Compound	Symmetry	System	Theory	Remark	Formation enthalpy [eV]
Au5Ag6Ga	C2/m	neutral Ag-on-Au antisite defect (Ag_{Au}) (next to 6 Ag, 4 Au and 2 Ga), 36-atom cell, chemical potentials of the pure elements	r2SCAN+D3(BJ)	-	0.03
HfMoN2	P-6m2	neutral interstitial B (B_{i}), 32-atom cell, chemical potentials of the pure elements	r2SCAN meta-GGA	-	1.07
Ir3PtAl4	P4/mmm	neutral Pt vacancy (V_{Pt}), 32-atom cell, chemical potentials of the pure elements	optB88-vdW	doubtful: it includes the strain energy of another functional's geometry	1.39
MgAu5Al	P4/mmm	neutral Au vacancy (V_{Au}) (11-fold site), 28-atom cell, chemical potentials of the pure elements	r2SCAN meta-GGA	doubtful	0.89